Computed values

ordered AlAs0.2Sb0.8 in R3m, -2.4% isotropic strain within the (0001) plane by DFT (r2SCAN) -> calculated energy band gap 0.92 eV